According to r2SCAN+D4, Bi2 In2 Te5 in P-3m1 has a density of states N(E) averaged over approximately E_F ± 0.2 eV of 0.335 states/eV per atom.
According to DFT-LDA, Mo1 Si2 V1 in Pmm2 (lattice fixed to that of TiMoSi2) has a density of states N(E) averaged over approximately E_F ± 0.2 eV of 0.743 states/eV per atom and an average Fermi velocity of 4.133 10⁵ m/s.
According to HSE, C1 Ge2 Si5 in R3m has a density of states N(E) averaged over approximately E_F ± 0.2 eV of 0.026 states/eV per atom.
According to r²SCAN, Cu3AsS4 in I-42m (+3% uniaxial strain along [100]) has a density of states N(E) averaged over approximately E_F ± 0.2 eV of 0.085 states/eV per atom, a strain-induced change in total energy of 3.143 meV/atom and a σ_uniaxial (tensile > 0) of 1.856 GPa.
At the r²SCAN level, In1 Sb1 Sn1 in P3m1 (-0.75% axial strain in the [0001] direction) shows a density of states N(E) averaged over approximately E_F ± 0.2 eV of 0.370 states/eV per atom.
According to WC, In3 Rh4 Ti1 in P4/mmm has a density of states N(E) averaged over approximately E_F ± 0.2 eV of 0.476 states/eV per atom.
According to r2SCAN-L, AgLa in Pm-3m (on the lattice of MgLa) has a density of states N(E) averaged over approximately E_F ± 0.2 eV of 1.052 states/eV per atom and an average Fermi velocity of 4.289 10⁵ m/s.
At the vdW-DF-cx level, Au1 Hf1 Zn2 in Fm-3m shows a density of states N(E) averaged over approximately E_F ± 0.2 eV of 0.543 states/eV per atom and an average Fermi velocity of 4.419 10⁵ m/s.
According to AM05, As1 P2 Se1 Y4 in P2/m has a density of states N(E) averaged over approximately E_F ± 0.2 eV of 0.218 states/eV per atom.
At the rVV10 level, Ni1 Se2 in P-3m1 (-1.2% biaxial strain parallel to (0001)) shows a density of states N(E) averaged over approximately E_F ± 0.2 eV of 0.511 states/eV per atom, an average Fermi velocity of 4.728 10⁵ m/s, a strain-induced change in total energy of 2.724 meV/atom and an average in-plane stress (tensile positive) of -1.954 GPa.
At the HSE level, B1 TiC shows a density of states N(E) averaged over approximately E_F ± 0.2 eV of 0.096 states/eV per atom.
At the HISS level, Co1 Ru1 Si3 V1 in R3m (+2% biaxial strain parallel to (0001)) shows a density of states N(E) averaged over approximately E_F ± 0.2 eV of 0.338 states/eV per atom, a strain-induced change in total energy of 11.67 meV/atom and an average in-plane stress (tensile positive) of 6.706 GPa.
At the GGA-PBEsol level, Al3 Cu2 W3 in P3m1 shows a density of states N(E) averaged over approximately E_F ± 0.2 eV of 0.587 states/eV per atom, an arithmetic mean of the Voigt and Reuss shear moduli of 48.40 GPa, an E_VRH of 131.7 GPa, an elastic stiffness constant C11 of 243.2 GPa, an elastic stiffness constant C12 of 179.8 GPa and an elastic stiffness constant C13 of 67.17 GPa.
At the PBEsol+U level, Dy2CuAu in Fm-3m shows a density of states N(E) averaged over approximately E_F ± 0.2 eV of 4.188 states/eV per atom, an average Fermi velocity of 0.798 10⁵ m/s, a degree of spin polarisation around E_F of -87.77 % and a largest single-site spin moment (m_max) of 4.772 μ_B.
At the GGA-PBEsol level, Mo3TiC2Ge2 in P3m1 (remark: doubtful) shows a density of states N(E) averaged over approximately E_F ± 0.2 eV of 0.454 states/eV per atom.
At the SCAN+rVV10 level, Cu3Ga2 in C2/m shows a density of states N(E) averaged over approximately E_F ± 0.2 eV of 0.253 states/eV per atom.
At the vdW-DF3-opt2 level, Ga1 Mg1 Pd2 Sr1 in I-4m2 shows a density of states N(E) averaged over approximately E_F ± 0.2 eV of 0.460 states/eV per atom.
At the GGA-PBEsol level, As4 Ga2 In1 Sb1 in Pmm2 shows a density of states N(E) averaged over approximately E_F ± 0.2 eV of 0.326 states/eV per atom.
According to GGA-PBEsol, Ba2 Bi3 P1 Zn4 in C222 (+1.5% biaxial strain parallel to (001)) (remark: doubtful) has a density of states N(E) averaged over approximately E_F ± 0.2 eV of 0.240 states/eV per atom and a strain-induced change in total energy of 3.687 meV/atom.
At the GGA-PBEsol level, LaPd2Al in R-3m shows a density of states N(E) averaged over approximately E_F ± 0.2 eV of 0.544 states/eV per atom and an average Fermi velocity of 5.263 10⁵ m/s.
At the rVV10 level, SrMgAuGa in R3m shows a density of states N(E) averaged over approximately E_F ± 0.2 eV of 0.689 states/eV per atom.
At the HSE level, TiNbSb in I4/mmm shows a density of states N(E) averaged over approximately E_F ± 0.2 eV of 0.487 states/eV per atom.
At the r2SCAN+D4 level, Ca2 Ga4 Sr1 in Immm shows a density of states N(E) averaged over approximately E_F ± 0.2 eV of 0.542 states/eV per atom.
At the r2SCAN+SOC level, Al1 Cu5 in F-43m (lattice fixed to that of Cu5Sn) shows a density of states N(E) averaged over approximately E_F ± 0.2 eV of 0.430 states/eV per atom.